crystal & symmetry & case & method & average outward breathing displacement of the defect's nearest neighbours [Å] & maximum displacement of a host atom from its unrelaxed position [Å] \\
\hline
La2YLuO6 & P3m1 & neutral Lu-on-La antisite (site 1 of 2), 30-atom cell & PBEsol & -0.151 & 0.288 \\
hexagonal close-packed osmium & - & neutral monovacancy (VOs), 36-atom supercell at +1.5% (0001) epitaxial strain & PBEsol & 0.001 & 0.028 \\
TaTiB4 & P6/mmm & neutral Ti vacancy, 24-atom cell & PBEsol & -0.028 & 0.029 \\
galena (PbS) & Fm-3m & neutral S vacancy, 32-atom cell & PBE & -0.051 & 0.051 \\
LiZnNbO4 & P4122 & neutral Li-on-Nb antisite, 28-atom cell & PBEsol & 0.018 & 0.342 \\
Sb$_{4}$S$_{3}$Te$_{3}$ & P1, no. 1 & neutral vacant Te site (VTe) (site 3 of 3), 40-atom simulation cell & PBE+D3(BJ) & -0.198 & 0.471 \\
InAl$_{5}$ & C2/m, no. 12 & neutral vacant Al site (VAl) (site 1 of 3), 36-atom simulation cell & PBE & -0.068 & 0.572 \\
TaWB$_{2}$ & R-3m, no. 166 & neutral vacant W site (VW), 28-atom simulation cell & PBE & -0.051 & 0.057 \\
zinc tin nitride (ZnSnN$_{2}$) & R3m, no. 160 & neutral Zn on the Sn site (ZnSn), 28-atom simulation cell & PBE & -0.023 & 0.064 \\
ScGa$_{3}$O$_{6}$ & R3, no. 146 & neutral vacant Ga site (VGa) (site 3 of 3), 40-atom simulation cell & PBE & 0.198 & 0.300 \\
TaNbC & C2/m, no. 12 & neutral vacant C site (VC), 24-atom supercell at +1.5% (11-20) epitaxial strain & PBE & 0.033 & 0.118 \\
TaNbN$_{2}$ & Pmm2, no. 25 & neutral Nb on the Ta site (NbTa), 32-atom simulation cell & PBE & 0.010 & 0.011 \\